DFT results

DFT (r2SCAN) predicts that a (11-20)-oriented film of BiTlNaRb (with a thickness of about 11 Å, orientation given in the ordered crystal's own axes) has a computed band gap of 0.79 eV. DFT (r2SCAN) predicts that hydrogen on the oxygen site (4-fold site) in Cu2CaO3 (Pmmn, no. 59) (16.7% H-doped) has a density of states within about 0.4 eV of the Fermi level of 0.215 states/eV per atom.